Computed values

r²SCAN, harmonic predicts that Y3Cu4Ge4 in Immm (element: Y) has a lowest optical phonon at Γ (negative if imaginary) by r2SCAN of 35 cm⁻¹, a highest phonon at Γ without the LO shift by r2SCAN of 239 cm⁻¹, a lowest phonon among the waves that double the cell (negative if imaginary) by r2SCAN of 53 cm⁻¹, a most imaginary phonon (negative, or 0 if there is none) by r2SCAN of 0 cm⁻¹, a top of the phonon spectrum by r2SCAN of 246 cm⁻¹ and a mean phonon frequency by r2SCAN of 153 cm⁻¹. r²SCAN, harmonic predicts that KO3RbSi in Ama2, No. 40 has a lowest optical phonon at Γ (negative if imaginary) by r2SCAN of 67 cm⁻¹, a highest phonon at Γ without the LO shift by r2SCAN of 1021 cm⁻¹, a lowest phonon among the waves that double the cell (negative if imaginary) by r2SCAN of -46 cm⁻¹, a most imaginary phonon (negative, or 0 if there is none) by r2SCAN of -46 cm⁻¹ and a top of the phonon spectrum by r2SCAN of 1086 cm⁻¹. r²SCAN, harmonic gives F5NaSn in C2/c, No. 15 a lowest optical phonon at Γ (negative if imaginary) by r2SCAN of 23 cm⁻¹, a highest phonon at Γ without the LO shift by r2SCAN of 631 cm⁻¹, a lowest phonon among the waves that double the cell (negative if imaginary) by r2SCAN of -14 cm⁻¹ and a top of the phonon spectrum by r2SCAN of 678 cm⁻¹. r²SCAN, harmonic predicts that Heusler Co2GeZn has a lowest optical phonon at Γ (negative if imaginary) by r2SCAN of 207 cm⁻¹, a highest phonon at Γ without the LO shift by r2SCAN of 249 cm⁻¹, a lowest phonon among the waves that double the cell (negative if imaginary) by r2SCAN of 106 cm⁻¹, a most imaginary phonon (negative, or 0 if there is none) by r2SCAN of 0 cm⁻¹, a top of the phonon spectrum by r2SCAN of 288 cm⁻¹ and a mean phonon frequency by r2SCAN of 191 cm⁻¹.